First-principles data

We ran r2SCAN on ThURh₂Pt₂ (P4/nmm, No. 129) and found that its max. atomic moment is 1.41 Bohr magnetons, its magnetization is 0.00 T, its absolute spin polarisation at the Fermi level is 0.0 % and its energy gain of the FM state over the most stable alternative spin configuration is -41 meV per magnetic atom.

We ran r2SCAN on Ti₂Nb₃Si₃ (P6₃/mcm, No. 193) (remark: the magnetic order is undecided) and found that its max. atomic moment is 0.15 Bohr magnetons, its magnetization is 0.08 T, its absolute spin polarisation at the Fermi level is 1 % and its energy gain of the FM state over the most stable alternative spin configuration is 2 meV per magnetic atom.